DFT results

monoclinic ZrO2 (space group P2_1/c, monoclinic), substitutional Pd impurity at the Zr site, charge 0, atom: Pd with 6 O at 1.96 to 2.15 Å, part of the defect by HSE06 ΔSCF on r2SCAN geometries (remark: such values missed their lab check, which had only other elements) => core-level Pd 3d binding-energy shift (relative to Pd on Zr's site at charge -2) 3.40 eV